First-principles data

Q: What does PBEsol give for ZrPd₃Si₂Ge₂ [#6] (remark: doubtful: it includes the strain energy of another functional's geometry)?
A: The formation enthalpy is -0.46 eV/atom.

Task: estimate the LDA result for NbP (niobium phosphide) [#109] (under uniaxial strain of +2% in the [001] direction).
Answer: mean atomic volume 15.7 Å³/atom

Task: estimate the RPBE result for Cu₂ScAlO₄ (copper scandium aluminum oxide) [#164].
Answer: mean atomic volume 12.1 Å³/atom

Q: What does PBEsol give for ScGaO₃ (scandium gallium oxide) [#194]?
A: The hole effective mass (harmonic mean over directions) is 1.074 mₑ.

Task: estimate the LDA result for Zn3Cu2O4Cl2 [I4/mmm].
Answer: DOS near E_F (about ±0.4 eV) 0.162 states/eV per atom

Task: estimate the HSE06@PBE result for CdZnS₂ (cadmium zinc sulfide) [#160] (using the CdZnSe₂ cell parameters).
Answer: calculated E_g (direct) 1.973 eV

Q: What does LDA give for Ga₃AsSb₂ [#44] ([010], [001] shear strain component = +3.6%) (remark: doubtful: the gap is so narrow that the bands may be crossed or inverted)?
A: The calculated bandgap is 0.03 eV.

Q: What does r2SCAN give for rock-salt FeO ((001)-plane biaxial strain: +2%)?
A: The total magnetic moment per atom is 2.00 μ_B/atom.

Q: What does LDA give for ZnSc₂S₂Se₂ [#35]?
A: The mass per unit volume is 3.664 g/cm^3, the average nearest-neighbor distance is 2.378 angstrom, the a-axis length is 8.014 angstrom, the b-axis lattice constant is 8.078 angstrom, the c lattice constant is 5.283 angstrom and the average distance from the Sc site to its 4 nearest neighbors is 2.477 angstrom.

Task: estimate the AM05 result for B20 CoSi.
Answer: mean atomic volume 10.5 Å³/atom

Task: estimate the r2SCAN result for VWO₅ (vanadium tungsten oxide) [#107].
Answer: DOS near E_F (about ±0.2 eV) 0.322 states/eV per atom

Task: estimate the revPBE result for intermetallic Zr₆AgGa₂ [#189] (remark: doubtful: it includes the strain energy of another functional's geometry).
Answer: formation enthalpy -0.25 eV/atom